Computed values

r²SCAN predicts that kesterite-type Cu$_{2}$CoSnSe$_{4}$ has a sizes of spin moments (with spin-orbit coupling, Co) of 2.26 μB.
HSE06 predicts that CdCoSnO₄ [#74] has a sizes of the largest moments within atomic spheres (Co) of 2.63 μB.